Computed values

At the r²SCAN+rVV10 level, FeCo2AlC [P2/m] shows a near-Fermi-level density of states (DOS, window half-width ≈ 0.4 eV) of 0.556 states/eV per atom, a spin polarization ratio near the Fermi energy of -32.58 % and a largest single-site spin moment (m_max) of 2.124 μ_B.

At the PET-MAD-S 1.6 (machine-learned potential) level, a Pt atom occupying a Pd lattice site (Pt_Pd) (site 1 of 5) in MgPd14Sb [P4/mmm] (1-in-28 replacement) shows a substitution energy of -0.21 eV.

According to DFT (PBEsol), a neutral vacant Y site (Va_Y) (site 1 of 2) in LaY3As4 [Cmmm] (48-atom supercell, elemental reference states) has a defect formation enthalpy ΔHf of 6.52 eV.

At the DFT (PBEsol) level, CsMgKTe2 [C2/m] shows an arithmetic mean of the Voigt and Reuss shear moduli of 5.68 GPa, a VRH Young's modulus of 14.92 GPa, a highest Gamma-point phonon wavenumber of the calculated cell of 255.8 cm-1, a ν_VRH of 0.312, a longitudinal sound velocity vl (polycrystalline) of 2.427 km/s and a polycrystalline transverse sound velocity of 1.267 km/s.

According to optPBE-vdW, TiMnFePt [F-43m] (remark: doubtful: it includes the strain energy of another functional's geometry) has a ΔHf of -0.39 eV per atom.

According to DFT (PBEsol), V8Ru [I4/mmm] (remark: without LO-TO splitting) has a highest phonon wavenumber at q = 0 (without LO–TO splitting) of 312 cm-1.

At the BEEF-vdW level, a Pb atom occupying an In lattice site (Pb_In) in Pd6InSb [P-6m2] (1-in-6 replacement) (remark: doubtful: it includes the strain energy of another functional's geometry) shows a substitution energy of 0.83 eV.

According to TM, NiZnAl4 [Fddd] has a near-Fermi-level density of states (DOS, window half-width ≈ 0.4 eV) of 0.302 states/eV per atom.

At the SOGGA11 level, PdAu5In2 [Pbam] shows a near-Fermi-level density of states (DOS, window half-width ≈ 0.4 eV) of 0.355 states/eV per atom.

At the OFR2 level, a Re atom occupying a Si lattice site (Re_Si) in TaSi2 [P3112] (1-in-18 replacement) (remark: doubtful: it includes the strain energy of another functional's geometry) shows a substitution energy of 2.19 eV.

At the HSE06 hybrid DFT level, FeRh4Si2 [R-3m] shows a near-Fermi-level density of states (DOS, window half-width ≈ 0.2 eV) of 0.231 states/eV per atom, a spin polarization ratio near the Fermi energy of -17.07 % and a largest single-site spin moment (m_max) of 3.570 μ_B.

According to HSE06 hybrid DFT, a Ge atom occupying a C lattice site (Ge_C) in HfTa2AlC2 [P63/mmc] (1-in-16 replacement) has a substitution energy of 4.52 eV.

At the DFT (PBEsol) level, LaIrIn2(001) [Cmcm] (4.1-Å-thick slab) shows a near-Fermi-level density of states (DOS, window half-width ≈ 0.2 eV) of 1.388 states/eV per atom.

At the DFT (PBEsol) level, a P atom occupying a N lattice site (P_N) (next to 3 Ga and 1 In) in InGa3N3As [Cm] (1-in-12 replacement) shows a near-Fermi-level density of states (DOS, window half-width ≈ 0.4 eV) of 0.080 states/eV per atom.

According to optB88-vdW, ordered Sc0.5In0.25Ga0.25N [Pmmm] has a calculated highest occupied to lowest unoccupied eigenvalue gap of 0.115 eV.

According to DFT (PBEsol), ordered Ag4In0.5Ga0.5SnSb2 [Fmm2] has a density ρ of 8.862 g cm⁻³, a ⟨dNN⟩ of 2.945 Å, a lattice constant a of 8.571 Å, a lattice constant b of 8.696 Å, a lattice constant c of 17.82 Å and a mean nearest-neighbour (NN) distance of indium for a coordination number of 12 of 3.180 Å.